Calculations on Ge3Sb4 in P31c with r²SCAN (remark: without LO-TO splitting) yield a maximum zone-center phonon frequency (no LO-TO splitting) of 215 cm-1.